Calculations on rhombohedral AlCu₅Co (space group R3m) with EAM (force field) yield a lowest optical phonon at the zone centre (negative if imaginary) of 36.85 cm⁻¹.

With DFT-PBEsol, we obtain for orthorhombic Al₆NiRu₃ (space group Amm2) a lowest optical phonon at the zone centre (negative if imaginary) of 128.6 cm⁻¹.

With PET-OMAD-S (machine-learned potential), we obtain for monoclinic GaZn₂Rh (space group P2₁/m) a lowest optical phonon at the zone centre (negative if imaginary) of 55.22 cm⁻¹.

Calculations on monoclinic MnBa₂B₂O₆ (space group C2/m) with PET-OMat-S (machine-learned potential) (remark: not the ground state) yield a lowest optical phonon at the zone centre (negative if imaginary) of 72.69 cm⁻¹.

With DFT-PBEsol, we obtain for cubic ZnRhSc₂ (space group Fm-3m) a lowest optical phonon at the zone centre (negative if imaginary) of 90.35 cm⁻¹.

With EAM (force field), we obtain for tetragonal AlAg₈ (space group I4/mmm) a lowest optical phonon at the zone centre (negative if imaginary) of 89.48 cm⁻¹.

Calculations on hexagonal Cu₂Ti (space group P6₃/mmc) with DFT-PBEsol yield a lowest optical phonon at the zone centre (negative if imaginary) of 93.30 cm⁻¹.

Calculations on monoclinic BiPd₂Ca₂ (space group C2/c) with MACE-MPA-0 (machine-learned potential) yield a lowest optical phonon at the zone centre (negative if imaginary) of 44.09 cm⁻¹.

Calculations on tetragonal Al₂Cu₄Ag (space group I4/mmm) with DFT-PBEsol yield a lowest optical phonon at the zone centre (negative if imaginary) of 97.72 cm⁻¹.

Calculations on hexagonal InZr₂ (space group P6₃/mmc) with PET-OMAD-S (machine-learned potential) yield a lowest optical phonon at the zone centre (negative if imaginary) of 63.95 cm⁻¹.

Calculations on tetragonal NiFeCaSi₂ (space group I-4m2) with PET-OMat-S (machine-learned potential) yield a lowest optical phonon at the zone centre (negative if imaginary) of 204.9 cm⁻¹.

Calculations on rhombohedral Zn₂Cd₃SSe₄ (space group R3m) with DFT-PBEsol yield a lowest optical phonon at the zone centre (negative if imaginary) of 25.75 cm⁻¹.

With DFT-PBEsol, we obtain for V2MoMn (space group F-43m) a lowest optical phonon at the zone centre (negative if imaginary) of 256.5 cm⁻¹.

With SevenNet-l3i5 (machine-learned potential), we obtain for CoPt3Ni2 (space group C2/m) a lowest optical phonon at the zone centre (negative if imaginary) of 12.10 cm⁻¹.

Calculations on hexagonal FeMnSi (space group P-62m) with PET-OMat-S (machine-learned potential) yield a lowest optical phonon at the zone centre (negative if imaginary) of 143.8 cm⁻¹.

Calculations on hexagonal Cu₂Ni₇ (space group P-62m) with DFT-PBEsol yield a lowest optical phonon at the zone centre (negative if imaginary) of 33.75 cm⁻¹.

Calculations on tetragonal ZnHg₂Cd₂Te₅ (space group I-4m2) with Stillinger-Weber (force field) yield a lowest optical phonon at the zone centre (negative if imaginary) of 33.28 cm⁻¹.

With DFT-PBEsol, we obtain for tetragonal NiZnLaGe₂ (space group I-4m2) a lowest optical phonon at the zone centre (negative if imaginary) of 43.48 cm⁻¹.

Calculations on tetragonal Co₂LaSiP (space group I4mm) with MACE-MPA-0 (machine-learned potential) yield a lowest optical phonon at the zone centre (negative if imaginary) of 128.0 cm⁻¹.

Calculations on trigonal In₂AgSc₃ (space group P-3m1) with DFT-PBEsol yield a lowest optical phonon at the zone centre (negative if imaginary) of 41.34 cm⁻¹.

Calculations on tetragonal Sn₄Au₅Cu (space group I4) with PET-MAD-S 1.6 (machine-learned potential) yield a lowest optical phonon at the zone centre (negative if imaginary) of 36.38 cm⁻¹.

Calculations on monoclinic TlHCl₂ (space group P2₁/m) with rVV10 yield a lowest optical phonon at the zone centre (negative if imaginary) of 22.07 cm⁻¹.

With PET-OMat-S (machine-learned potential), we obtain for monoclinic ordered Ba₀.₂Ca₀.₈Te (space group C2/m) a lowest optical phonon at the zone centre (negative if imaginary) of 51.25 cm⁻¹.

Calculations on monoclinic NiFe₅ (space group C2/m) with DFT-PBEsol (remark: not the ground state) yield a lowest optical phonon at the zone centre (negative if imaginary) of 135.4 cm⁻¹.

Calculations on Ni5Ga2Sb (space group I4/mmm) with SevenNet-0 (machine-learned potential) yield a lowest optical phonon at the zone centre (negative if imaginary) of 82.52 cm⁻¹.

With DFT-PBEsol, we obtain for hexagonal Sn₃Ru₂Ti₃ (space group P-62m) a lowest optical phonon at the zone centre (negative if imaginary) of 81.02 cm⁻¹.

With DFT-PBEsol, we obtain for hexagonal Cu₄Ti₃Si₂ (space group P-62m) a lowest optical phonon at the zone centre (negative if imaginary) of 135.0 cm⁻¹.

With DFT-PBEsol, we obtain for rhombohedral AlZn₂AgLa₄ (space group R-3m) a lowest optical phonon at the zone centre (negative if imaginary) of 54.54 cm⁻¹.

Calculations on Ta3Nb4Rh (space group P4/mmm) with DFT-PBEsol yield a lowest optical phonon at the zone centre (negative if imaginary) of 51.33 cm⁻¹.

Calculations on hexagonal InScS₂ (space group P6₃/mmc) with PET-OMat-S (machine-learned potential) yield a lowest optical phonon at the zone centre (negative if imaginary) of 32.82 cm⁻¹.

Calculations on FePt3Ni4 (space group Immm) with EAM (force field) yield a lowest optical phonon at the zone centre (negative if imaginary) of 87.66 cm⁻¹.

With PET-OMAD-S (machine-learned potential), we obtain for tetragonal CuRh₂W (space group I4/mmm) a lowest optical phonon at the zone centre (negative if imaginary) of 134.3 cm⁻¹.